{"compound": "Rh_Ru in a-Ru37Ta37N26", "system": "averaged over the different sites", "method": "r2SCAN meta-GGA", "remark": "not checked against measurements; a learned potential made the glass; only 2 sites gave a value; sites were chosen for an easy hop of the host's atom", "hopping barrier to a neighbouring vacant Ru site [eV]": 1.23}